crystal  symmetry  theory  result
CoGa6O  P-4  r2SCAN  volumetric mass density 6.50 g/cc; signed distance to the hull of all other phases (positive above) 117 meV atom⁻¹; cohesive energy 3.49 eV per atom; electronic DOS g(E_F) 0.29 per eV per atom
CuSi2  I-4m2, #119  r2SCAN  volumetric mass density 3.93 g/cc; cohesive energy 4.37 eV per atom; electronic DOS g(E_F) 0.138 per eV per atom
Tl2OsCOBr2F3  P21/c, #14  r²SCAN+rVV10  volumetric mass density 6.51 g/cc; signed distance to the hull of all other phases (positive above) 28 meV atom⁻¹; cohesive energy 4.28 eV per atom
Ti3VN4  R-3m, #166  r2SCAN  volumetric mass density 5.55 g/cc; signed distance to the hull of all other phases (positive above) 20 meV atom⁻¹; cohesive energy 6.51 eV per atom; electronic DOS g(E_F) 0.38 per eV per atom
Gd3Nb4O3  C2/m, #12  r2SCAN  volumetric mass density 8.16 g/cc; signed distance to the hull of all other phases (positive above) 85 meV atom⁻¹; cohesive energy 6.41 eV per atom; electronic DOS g(E_F) 0.59 per eV per atom
SrAgNbO4  Cc, #9  r2SCAN  volumetric mass density 5.77 g/cc; signed distance to the hull of all other phases (positive above) 20 meV atom⁻¹; cohesive energy 5.74 eV per atom
EuPtTiTe5  P-1, #2  r2SCAN  volumetric mass density 6.75 g/cc; signed distance to the hull of all other phases (positive above) 131 meV atom⁻¹; cohesive energy 3.82 eV per atom
Fe3Si4O12  P1, #1  r²SCAN+U+rVV10  volumetric mass density 3.47 g/cc